Simulation summary

* bare Pt(111) versus amorphous SiO2 with 4.1 OH per nm², initial uptake of dimethylbis(methylcyclopentadienyl)hafnium with no inhibitor, precursor at 10 Pa: transition-state theory on optB88-vdW//r2SCAN+rVV10 (no better than guessing on published processes) (remark: r2SCAN+rVV10 missed its lab check on sticking probabilities; first steps on ideal surfaces, not a film's selectivity; one patch of a glass that a learned potential made; the slab has a lower form; this approach missed its lab check on selectivity; uptake on Pt(111) may be too high) log10 of the uptake rate on Pt(111) over that on SiO2 (150 °C) 0.0, log10 of the uptake rate on Pt(111) over that on SiO2 (250 °C) 0.1, log10 of the uptake rate on Pt(111) over that on SiO2 (350 °C) 0.4